Computed values

r2SCAN meta-GGA gives an In atom (bonded to 5 O; 2.61 Å from the defect) at an O vacancy with one H 2.5 Å away (charge -1; as H on metal; the missing O was bonded to 2 In and 2 Zn; the metals nearest to the vacant site are In at 1.6 Å, In at 1.9 Å, In at 2.5 Å, Zn at 2.5 Å and Zn at 2.8 Å) in amorphous indium gallium zinc oxide with an atomic ratio of In:Ga:Zn = 5:1:6 (remark: not checked against measurements; a learned potential made the glass; it may ionize in a larger cell; metals trap two of the electrons, and in HSE06 such forms are almost never as stable as charge +1; includes a lasting rearrangement of the glass; without the cell's charged background, about 0.2 eV higher per unit of positive charge; with the core hole its sign may differ) an In 1s BE shift (initial state only) vs. mean In BE of the defect-free film of 0.10 eV and an initial-state In 1s core-level binding energy shift relative to the same atom in the defect-free structure of 0.28 eV.

rev-vdW-DF2 predicts that Ir in place of one Si atom 2.7 Å below the Si-terminated IrSi(011) surface (axes b < a < c) (remark: this method missed its lab check on pure metals; a whole plane shifted sideways, so it may depend on the slab's size; reference state: a whole plane shifted sideways, so it may depend on the slab's size) has an E_segr from a like site at 4.5 Å depth to this site (negative if exothermic) of 0.38 eV.

HSE06 ΔSCF on r2SCAN+rVV10 geometries gives an F atom (bonded to Si of the surface; one of 3 alike) of reacted ClF3 (split into Cl (on Si) and 3 × F (on Si)) on dimerized Si(100) (2×1) fully covered by NH2/H pairs, one per dimer, with the NH2 groups in line along one side of the row (coverage 0.85 × 10¹⁴ cm⁻²) (remark: not checked against measurements; other products may be lower) a core-level F 1s binding-energy shift relative to F bonded to Cl in gaseous ClF3, a mean over 3 such atoms of -3.86 eV.

r2SCAN meta-GGA predicts that an O atom (bonded to 3 In and 1 Zn; to 2 In and 2 Zn without the defect; 1.94 Å from the defect) at an O vacancy (charge +2; the missing O was bonded to 3 In and 1 Zn; nearest metals In at 2.0 Å, Zn at 2.4 Å, In at 2.5 Å, In at 2.6 Å and Zn at 3.2 Å) in amorphous In-Zn oxide (In:Zn = 2:1) (remark: not checked against measurements; a learned potential made the glass; without the cell's charged background, about 0.2 eV higher per unit of positive charge; with the core hole its sign may differ) has an O 1s BE shift (initial state only) vs. mean O BE of the defect-free film of 0.10 eV and an initial-state O 1s core-level binding energy shift relative to the same atom in the defect-free structure of 0.19 eV.

HSE06 on r2SCAN geometries gives Cl_C at the C core of the basal-plane 90° Shockley partial dislocation in hexagonal SiC (space group #186) (4H polytype, Burgers vector 1/3⟨1-100⟩, line along ⟨11-20⟩, glide plane (0001), core structure: glide set, with the single-period reconstruction, one defect per 12.3 Å of line) (remark: the same calculation in r2SCAN missed its lab check in Si; the clean core has a lower form, which was corrected for) a binding energy to the dislocation (positive = attractive) for a mid-gap Fermi level, charge state +1 at the core and +3 in the bulk of 2.83 eV, a segregation energy to the dislocation for charge state +2, sign chosen so that positive means attraction of 2.90 eV, a segregation energy to the dislocation for charge state +1, sign chosen so that positive means attraction of 3.76 eV and a segregation energy to the dislocation for charge state -1, sign chosen so that positive means attraction of 4.29 eV.

HSE06 ΔSCF on r2SCAN+rVV10 geometries predicts that a W atom (in F5W; bonded to 5 F, and to O of the surface) of the adsorbed product of the step O-H* + WF6 → O-WF5* + HF on hydroxylated (111)-oriented slab of bixbyite In2O3 with 3.4 bridged OH groups per nm² (coverage 0.56 × 10¹⁴ cm⁻²) (remark: its lab check passed, but had no case like this; its calibration, in a metal, may not carry over; the product may have lower forms; less sure, as electrons probably drifted into a level that the hole pulls down; functionals disagree widely; less sure for a transition metal in a compound) has a W 4f7/2 binding energy (referenced to the vacuum level of the adsorbate-free surface, calibrated to one measured line) of 41.94 eV.

binary-encounter-Bethe (BEB) theory on G0W0 levels//ωB97X-D3(BJ) gives gaseous 4-MeOC6H4NH2 (name: 4-methoxyaniline) (remark: not checked against measurements) an incident electron energy at maximum ionization cross section of 75 eV.

LAK on r2SCAN geometries gives an O atom (bonded to 1 Ga and 2 Zn; 3.42 Å from the defect) at an O vacancy holding one H (charge -1; as H on metal; the missing O was bonded to 3 Ga; nearest metals Ga at 1.5 Å, Ga at 1.9 Å, Ga at 2.0 Å, Zn at 2.5 Å and Zn at 3.4 Å) in amorphous Ga-Zn oxide (Ga:Zn = 1:2) (remark: such values missed their lab check; a learned potential made the glass; it may ionize in a larger cell; metals trap two of the electrons, and in HSE06 such forms are almost never as stable as charge +1) a ¹⁷O quadrupole coupling C_Q (eQV_zz/h) of 5.00 MHz.